[PBEsol+SOC + Landauer transport] bcc W(110) / 4 atomic planes of hcp Ti(0001) / hcp Ru(0001) junction, listed from the bottom up, matched at 10:9:12 surface cells, strained by up to 3.8%, each crystal's close-packed rows turned from the last one's by 0° then 29° (remark: the same calculation in r2SCAN missed its lab check on sharp joins of pure metals; an idealized interface): area-specific resistance = 3.27 fΩ m², electron reflection coefficient R (mean), bottom W side incidence = 67.6 %, R̄ (incident from top Ru) = 86.2 %, Landauer–Büttiker conductance per unit area = 0.2350 ×10¹⁵ S/m²
[ωB97X-D3(BJ)] the gas-phase reaction Si(CH3)3(N(CH3)2) + cyclo[OSiH2OSiH2OSiH2OSiH2] → Si(CH3)3(OSiH2OSiH2OSiH2OSiH2N(CH3)2), second reactant: a molecular model of a siloxane ring of four Si; surface modeled: silica: r(Si···N) in the product (cleaved bond) = 4.72 Å, residual Si···N Mayer bond order in the product after cleavage of that bond = 0.00, interatomic distance R(Si-O) of the newly created bond in the product = 1.66 Å, Mayer bond order (MBO) of the newly formed Si–O bond in the product = 1.02, interatomic distance R(Si-N) of the newly created bond in the product = 1.70 Å, Mayer bond order (MBO) of the newly formed Si–N bond in the product = 1.21
[HSE06-D3(BJ)//r²SCAN+rVV10] (101)-oriented SiO2 in the alpha-cristobalite phase with 4.9 surface F atoms per nm², etch step (*O)3SiF + ClF3(g) → (*O)2SiF2 + *OClF2 (ClF3 breaking the Si-O back bond), 1.63 nm² cell (remark: r2SCAN+rVV10 missed its lab check on barriers; a lower path may exist; other bonds change too): backward barrier = 0.26 eV
[rev-vdW-DF2 on r²SCAN+rVV10 geometries] single Au atom on freestanding monolayer 1H-MoS2 with one Mo and three adjacent S atoms removed from the upper face (remark: not checked against measurements; a trap on the path costs more to leave; from below, a trap on the path costs more to leave; leaving the opening costs more): permeation barrier through the sheet from the upper side, relative to the adsorption site where the atom lands = 0.34 eV, through-layer migration barrier for an atom landing on the lower face, relative to its landing site = 0.24 eV
[rev-vdW-DF2] TiBr4* → TiBr3* + Br* on Si-terminated C54-TiSi2(111) with 10.3 Cl/nm² preadsorbed, 1.36 nm² cell (remark: this method missed its lab check on clean surfaces' barriers; the surface itself rearranges; the layer rearranges into a lower form than its reference; it may split as it lands; the layer has a lower arrangement that the search missed; the saddle has no imaginary mode on a rigid slab; counts from the reactant's rearranged layer; the top may be too high, as its layer is in a higher form than the reactant's; may include a further rebuilding of the surface): activation energy from the adsorbed reactant = 0.98 eV
[DFT (r2SCAN)] amorphous Ga-Zn mixed oxide with a molar Ga-to-Zn ratio of 1:1, O atom (neighbours Ga at 1.89 Å (which has 4 O), Zn at 2.02 Å (3 O), Ga at 2.04 Å (4 O), Zn at 2.19 Å (4 O); 2.15 Å from the defect) at an O vacancy (charge +1; the missing O was bonded to 1 Ga and 2 Zn; nearest metals Ga at 1.6 Å, Zn at 1.9 Å, Zn at 1.9 Å, Zn at 3.4 Å and Zn at 3.5 Å) (remark: not checked against measurements; a learned potential made the glass; this form is never the stable one in HSE06): isotropic ¹⁷O hyperfine constant a_iso = -75.8 MHz, ¹⁷O hyperfine principal value (smallest in magnitude) = -67.1 MHz, ¹⁷O hyperfine coupling A_yy (intermediate-magnitude principal value) = -67.4 MHz, ¹⁷O HFC tensor principal value of greatest magnitude = -92.8 MHz
[DFT (PBEsol)] a 4-atom Ni cluster on θ-TaN(0001), with a full layer of NH in the places of the next N, lowest form found, unreacted with the surface (remark: the same calculation in r2SCAN+rVV10 missed its lab check; a much lower form may have been missed; rests on an intact structure that is metastable against reacting with the surface; an idealized termination): E_(N−1) + E_1 − E_N (adsorbed clusters and isolated adatom) = 1.04 eV
[transition-state theory on ωB97M-V//r²SCAN+rVV10] a-Si3N4 surface bearing 4.3 NH2 groups and 4.3 NH groups per nm², SiH4 adsorbed, 1.16 nm² cell, gas at 10 Pa (remark: not checked against measurements; one patch of a glass that a learned potential made; the slab has a lower form): common logarithm of the fraction of sites occupied by the intact molecule at equilibrium at 250 °C, disregarding reactions = -7.1
[scalar-relativistic r²SCAN] isolated system of one neutral lithium atom and one neutral mercury atom, lowest electronic state found, the interaction energy over the bare nuclei's repulsion (remark: not checked against measurements): Coulomb screening factor for atoms 0.4 Å apart = 0.0886, Coulomb screening factor for atoms 0.45 Å apart = 0.0718, Coulomb screening factor for atoms 0.5 Å apart = 0.0588, Coulomb screening factor for atoms 0.6 Å apart = 0.0407, Coulomb screening factor for atoms 0.7 Å apart = 0.0291, Coulomb screening factor for atoms 0.8 Å apart = 0.0211
[rev-vdW-DF2//r²SCAN+rVV10] BuPO3H2 adsorbed on amorphous Al2O3 with 7.2 OH per nm², coverage 0.45 per nm², intact (remark: not checked against measurements; one small patch, and a learned potential made the glass; the surface is metastable, as it has a lower form): binding energy to the surface (negative if bound) = -2.39 eV
[r²SCAN+rVV10] wurtzite GaN doped with 50% Lu on the cation sites, stress-free, one quasi-random Ga24Lu24N48 cell: mean Born effective charge of Ga, ⊥ c = 2.77 e, average Born effective charge of Ga along the c axis = 2.83 e, mean Born effective charge of Lu, ⊥ c = 2.84 e, average Born effective charge of Lu along the c axis = 3.23 e, mean Born effective charge of N, ⊥ c = -2.80 e, average Born effective charge of N along the c axis = -3.03 e
[DFT (PBEsol)] wurtzite GaN:Zr with 18.8% cation-site substitution and 6.25% of cation sites vacant for charge compensation, stress-free, one quasi-random Ga36Zr9N48 cell, uniform polarization reversal through the layered hexagonal structure (remark: the same calculation in r2SCAN+rVV10 missed its lab check; includes an atom's hop to another site; real films switch at far lower fields): intrinsic switching field from the maximum slope of the energy path, forward = 39.0 MV/cm, homogeneous-switching coercive field from the path's steepest slope, backward = 25.4 MV/cm